DFT results

Formula, Space group, Method, Tuned share of exact exchange at short range [%], Spread of the Wannier function that it's tuned on [Å²]
ordered ZnTe0.5Se0.5, P-4m2, an optimally tuned hybrid (PBE-based), 33.8, 3.60